First-principles data

## reduction of [VO$_{2}$F$_{2}$(OH)]²⁻ by e⁻ and H⁺ to [VOF$_{2}$(OH)$_{2}$]²⁻ in water
LC-ωPBE-D3(BJ)/SMD//B3LYP-D4 with no outer waters results
remark: the same calculation in ωB97M-V/SMD missed its lab check; the method's mean absolute error on like measurements is 0.44 V
standard electrode potential vs SHE: 0.90 V

## S-decorated 52.2° Σ75 (3 $\bar{4}$ 0)/(2 $\bar{1}$1 10) asymmetric GB of CsCl-structured RuAl, putative ground state, 3.0 solutes/nm²
PBEsol results
remark: not checked against measurements; the solute changed the boundary's structure; counted from an added atom in the bulk, though it's lower there on a host's site
segregation energy from an interstitial site in bulk RuAl (negative if bound) (mean per solute atom): -3.90 eV

## SiCl$_{4}$* → SiCl$_{3}$* + Cl* on NiSi(111) (Ni/Si-terminated) with 1.3 nm⁻² of preadsorbed N,N'-diisopropylacetamidinate, 1.54 nm² cell, iPr-amd: N,N'-diisopropylacetamidinate
r2SCAN+rVV10//rev-vdW-DF2 results
remark: the same calculation in rev-vdW-DF2 missed its lab check on clean surfaces' barriers; DFT didn't follow the whole path; the clean surface's cell may differ in width
transition-state energy relative to that on the clean surface, both referenced to the gas phase: -0.14 eV

## clean NiAl(110) surface with an adsorbed Pt_4 cluster, adsorbed without reacting with the surface
r2SCAN+rVV10 results
remark: this method missed its lab check; a larger cell may hold a lower, longer shape
energy of the heaped or upright form relative to the flat-lying form: 1.37 eV